First-principles data

clean Si(001)-2×1, band of the symmetric B-H stretch of BH2 bonded to Si and Sn (one mode per cell) at the reacting site after the step BH3(g) → BH2* + H* (at the two atoms of one dimer (bare Si and bare Sn)), 2.4 nm² cell | rev-vdW-DF2 (remark: the product may have lower forms) | harmonic wavenumber 2440 1/cm
amorphous In-Ga-Zn-O (In:Ga:Zn = 2:3:1), O atom (bonded to 1 In and 2 Zn at 1.90 to 2.07 Å), defect-free, quenched sample 8 | LAK on r2SCAN geometries (remark: such values missed their lab check; a learned potential made the glass) | electric quadrupole coupling constant C_Q of the O-17 nucleus 5.38 MHz
silicon-doped Hf₀.₇₅Zr₀.₂₅O₂, monoclinic P21/c polymorph, 3.12% cation-site doping, stress-free, one quasi-random Hf23Zr8SiO64 cell | LDA (remark: not checked against measurements) | shortest lattice parameter of the pseudocubic cell 5.046 Å | b_pc (a_pc ≤ b_pc ≤ c_pc) 5.120 Å | max(a_pc, b_pc, c_pc) 5.235 Å
(111) facet of MgO, hydroxylated to 13.1 bridging OH per nm², surface Mg atom (bonded to 5 O, and to F of the adsorbate; 1.1 Å below the adsorbate-free surface's top heavy atom; one of 3 alike) beside reacted CF2 (split into CHFO (with OH from the slab, with no bond to the surface) and F (on Mg)), coverage 1.09 per nm² | r2SCAN+rVV10 (remark: other products may be lower) | minimum bond distance r_min(Mg–O) 2.00 Å | longest Mg–O bond 2.08 Å | Mg(surface)-F(adsorbate) bond distance 2.04 Å
encounter complex in the gas-phase protolytic reaction of MoO(OH)Cl₃ with H₂O yielding MoO(OH)₂Cl₂ and HCl, singlet | PBE0-D3(BJ)//ωB97X-D3(BJ) (remark: not checked against measurements) | enthalpy change from the free reactants at 298 K -57.7 kJ/mol
bare monoclinic ZrO2(-111), surface O atom (bonded to H and 2 Zr; 0.1 Å above the adsorbate-free surface's top heavy atom) beside reacted EtCOOH (split into C3H5O2 (on Zr) and H (on O)), coverage 0.75 per nm² | r2SCAN ΔSCF on r2SCAN+rVV10 geometries (remark: its lab check passed, but had no case like this; other products may be lower) | O 1s binding energy (referenced to the vacuum level of the adsorbate-free surface, calibrated to one measured line) 536.87 eV | O 1s core-level shift with respect to the substrate line 1.73 eV | O 1s initial-state shift vs. the substrate line 0.46 eV | screening component of the substrate-referenced oxygen 1s binding-energy shift 1.27 eV
first transition state in the aqueous cleavage of the Ta-N bond of TaO(OH)2-NHTaO(OH)2 (a cluster model of the oxidised surface of a nitride of Ta) by H2O2 (keeping its O-O bond), 3 further explicit waters, etchant at 1 mol/L, a path on which the metal first binds the new group; at this point: Ta-O forms | B3LYP-D4/C-PCM | magnitude of the imaginary frequency ν‡ 89 1/cm
inward diffusion of B at the Si-terminated MnP-type RhSi(011) surface, axes b < a < c, 1.3 B atoms/nm², from its most stable site on the surface to that up to 2.15 Å deep | BEEF-vdW on rescaled rev-vdW-DF2 geometries (remark: not checked against measurements) | overall classical barrier height (ZPE excluded) 0.57 eV
B-niobium pentoxide, substitutional chromium impurity at the niobium site (CrNb) | DD-RSH-CAM (remark: less sure for a partly filled d or f shell; this method missed its lab check) | (0/+) CTL above the VBM 1.55 eV | donor ionization energy (0/+) 3.27 eV | acceptor ionization energy (-/0) 1.84 eV | (-/0) CTL below the CBM 2.98 eV
Sc/Mo co-substituted Pca2₁ ZrO₂ (Sc on 12.5% of cation sites, Mo on 6.25% of cation sites), stress-free, one quasi-random Zr26Sc4Mo2O64 cell, uniform polarization reversal with the polar and spacer layers swapping roles | PBEsol (remark: the same calculation in r2SCAN+rVV10 missed its lab check; another path to the same state is lower; real films switch at far lower fields) | forward-switching intrinsic E_c, from the steepest gradient of the energy–polarization path 10.2 MV/cm | intrinsic coercive field from the maximum slope of the switching path, backward 11.1 MV/cm
bond-breaking step HCOOH* → COOH* + H* on chlorine-precovered rhodium (211), 5.6 Cl nm⁻², 1.07 nm² cell | RPBE//rev-vdW-DF2 (remark: the barrier may be too high, as the path starts above the reactants' lowest state) | ΔE_TS relative to the clean surface (gas-phase reference for both) 1.11 eV
bare Al(111), reaction AlHMe2 → AlMe2* + H* (dissociative adsorption), 1.10 nm² cell | transition-state theory on rev-vdW-DF2//r2SCAN+rVV10 (remark: r2SCAN+rVV10 missed its lab check on barriers) | log10(k/s⁻¹) from the adsorbed state at 100 °C 6.0 | log10(k/s⁻¹) from the adsorbed state at 200 °C 7.7 | log10(k/s⁻¹) from the adsorbed state at 300 °C 8.8 | log10(k/s⁻¹) from the adsorbed state at 400 °C 9.6
NbN (niobium nitride) (Fm3̄m), in tension along [211], other stresses relaxed | r2SCAN (remark: in r2SCAN the structure is unstable, or nearly so, even before it's strained) | true stress at 27.5% tensile strain 36.0 GPa
freestanding Hf₀.₅Zr₀.₅O₂ membrane with (101) faces and 8 cation layers, derived from the polar oIII polymorph (Pca2_1), polar axis c, Hf and Zr in alternate planes, with 1 × (O added as a peroxide) on each face per 37 Å² cell | r2SCAN on r2SCAN+rVV10 geometries (remark: not checked against measurements; includes the effect of the field from its faces' net charge; it may have no barrier to the lower form; only metastable) | surface excess energy per unit area relative to the parent crystal and gaseous O₂ at 0 K, averaged over both sides 1.823 J/m² | E_rel w.r.t. monoclinic P21/c bulk and O₂(g) at 0 K 578.1 meV per cation
amorphous Ga-Zn-O with Ga:Zn = 1:1, Zn atom (bonded to 4 O; to 3 O without the defect; 2.55 Å from the defect) at interstitial H (charge -1; as a hydroxyl; nearest metals Zn at 2.4 Å, Zn at 2.4 Å, Zn at 2.5 Å, Zn at 2.6 Å and Ga at 2.7 Å) | r2SCAN (remark: such values missed their lab check; a learned potential made the glass; metals trap two of the electrons; includes a lasting rearrangement of the glass) | ⁶⁷Zn quadrupolar coupling constant C_Q -27.5 MHz | electric field gradient asymmetry parameter 0.71
amorphous Ga-Zn-O with Ga:Zn = 1:5, O atom (neighbours Ga at 1.78 Å (which has 4 O), Ga at 1.79 Å (4 O); 3.28 Å from the defect) at an O vacancy holding one H (charge -1; as H on metal; the missing O was bonded to 2 Ga and 1 Zn; nearest metals Ga at 1.6 Å, Zn at 2.0 Å, Ga at 2.9 Å, Zn at 3.0 Å and Zn at 3.3 Å) | LAK ΔSCF on r2SCAN geometries (remark: not checked against measurements; a learned potential made the glass; metals trap two of the electrons, and in HSE06 such forms are almost never as stable as charge +1; without the cell's charged background, about 0.2 eV higher per unit of positive charge) | O 1s XPS binding energy shift vs. the mean over O atoms in the defect-free film -0.22 eV
gaseous Mo((CH3)3CN)2(N(CH3)2)(CH3) | ωB97X-D3(BJ) | molecular dipole moment 1.49 D
c-indium oxide, nitrogen–vacancy defect pair (NO–VIn), charge 0, spin 1, on the In site with 6 O at a mean 2.19 Å, about C1 symmetry, nucleus: In with 5 O at 2.12 to 2.16 Å, 3.42 Å from the atom with the most spin | DD-PBE0 on HSE06 geometries | indium-115 quadrupole coupling constant eQV_zz/h 251 MHz | N↑ − N↓ in the atom's Voronoi cell 0.010 electrons
missing oxygen atom with 2 added fluorine atoms near the Si(001)/HfSiO₄ interface, 0.4 Å into the amorphous HfSiO4 from interface 1, the upper (001) face of Si against HfSiO4 | HISS (remark: one site in one model; a lower structure may be missing; not checked against measurements) | E_bind (positive = bound) referenced to 2 F atoms in vacuum, E_F = E_V of Si 10.16 eV
amorphous In-Ga-O with In:Ga = 1:2, O atom (bonded to 3 Ga; 2.58 Å from the defect) at an O vacancy holding two H (charge 0; as two H on metals; the missing O was bonded to 2 Ga; nearest metals Ga at 1.7 Å, Ga at 1.9 Å, Ga at 2.6 Å, In at 3.4 Å and In at 3.5 Å) | HSE06 on r2SCAN geometries (remark: such values missed their lab check; a learned potential made the glass; includes a lasting rearrangement of the glass) | electric quadrupole coupling constant C_Q of the O-17 nucleus 4.88 MHz
amorphous In₃GaZn₂O₈ with an amorphous Al₂O₃ overlayer, added C atom (bonded to 3 O at 1.26 to 1.30 Å; 0.2 Å into the amorphous In3GaZn2O8 from the interface) at C on O's site with added H (charge +7; 0.6 Å into the amorphous In3GaZn2O8 from the interface) in a stack | r2SCAN ΔSCF on HSE06 geometries (remark: atoms' shifts narrowly missed their lab check; one small model of the interface; includes a wider rearrangement of the stack; an unsure alignment; atoms move off their sites; a final state kept from drawing electrons into an empty level) | C 1s core-electron binding energy (CEBE) relative to E_v of amorphous In₃GaZn₂O₈, after one-point calibration to experiment 289.09 eV
Ca/W co-substituted Pca2₁ ZrO₂ (Ca on 3.12% of cation sites, W on 3.12% of cation sites), stress-free, one quasi-random Zr30CaWO64 cell | PBEsol (remark: not checked against measurements) | Hill bulk modulus, B_H 196 GPa | G_H 99 GPa
GaN (gallium nitride), substitutional ruthenium impurity at the gallium site (RuGa), charge -1, spin 2, about Cs symmetry, nucleus: Ga with 4 N at 1.90 to 1.96 Å, 3.24 Å from the atom with the most spin, mean of 2 alike | PBEsol on HSE06 geometries (remark: the ground state is unsure) | C_Q(⁶⁹Ga) -10.2 MHz | N↑ − N↓ in the atom's Voronoi cell 0.012 electrons
bixbyite yttrium oxide, native oxygen interstitial (Oᵢ), net spin 0 μB at charge 0 and 1 μB at charge -1, in a metastable form at charge 0 | HSE06 (remark: a lower electronic state was found; one charge is never the lowest (negative U); one vibration describes it poorly; the host also self-traps holes; from an extrapolated curve; such barriers missed their lab check, and real ones can be far lower) | Marcus barrier for valence-band hole capture by the -1 charge state 0.12 eV